First-principles data

r2SCAN predicts that KZnP [P6_3/mmc] has an enthalpy of formation of -0.59 eV/atom.